{"compound": "reaction Al(CH3)3* → Al(CH3)2* + CH3* on the Al/Sc termination of Al3Sc(111) precovered by Cp at 3.0 per nm²", "system": "A = 2.03 nm²", "method": "harmonic transition-state theory on rev-vdW-DF2", "remark": "this method missed its lab check on clean surfaces' barriers; the surface itself rearranges; may include a further rebuilding of the surface", "log10 of the forward rate constant in s⁻¹ (200 °C)": 2.8, "log10 of the forward rate constant in s⁻¹ (300 °C)": 4.0, "log10 of the forward rate constant in s⁻¹ (400 °C)": 4.9, "log10 of the backward rate constant in s⁻¹ (300 °C, per site at unit coverages)": 2.7, "log10 of the reaction probability per collision from the gas (300 °C, if the layer doesn't block it)": -8.6}